Calculated properties

We ran r²SCAN on CrN3Sr3 (P6_3/m) and found that its compression modulus is 53 GPa.
When LiCa7V8O16 (C2/m) is calculated with r²SCAN, the compression modulus is 151 GPa.
We ran r²SCAN on CuGe24IrP6Si32 (P1) and found that its compression modulus is 86 GPa.
We ran r²SCAN on GeLi2N2 (P2_1/c) and found that its compression modulus is 89 GPa.
We ran r²SCAN on BaMo(PO4)2 (C2/m) and found that its compression modulus is 67 GPa.
When Ca2F7Rb3 (I4/mmm) is calculated with r²SCAN, the compression modulus is 45 GPa.
We ran r2SCAN+rVV10 on Br5CoCs3 (I4/mcm) and found that its compression modulus is 14 GPa.
We ran r²SCAN on BeN4Si2Zn (I-4) and found that its compression modulus is 224 GPa.
When Ge2KLuO6 (C2/c) is calculated with r²SCAN, the compression modulus is 91 GPa.
When LaAgSi2 (Cmcm) is calculated with PBEsol, the compression modulus is 100 GPa.
When Ge6InSe8 (R-3) is calculated with r2SCAN+rVV10, the compression modulus is 30 GPa.
We ran r²SCAN on Co5Fe11 (P4/mmm) and found that its compression modulus is 197 GPa.